DFT results

We ran r2SCAN on zircon LuVO<sub>4</sub> and found that its Lu 5d orbital occupancy per atom is 1.1, its occupied Lu 5d band center relative to the valence band maximum is -2.70 eV, its Lu 4f orbital occupancy per atom is 14, its occupied Lu 4f band center relative to the valence band maximum is -1.48 eV, its V 3d orbital occupancy per atom is 2.9 and its occupied V 3d band center relative to the valence band maximum is -3.11 eV.
When Au2Zn7 [P-3m1] is calculated with r2SCAN, the density of states at the Fermi level with spin-orbit coupling is 0.19 per eV per atom.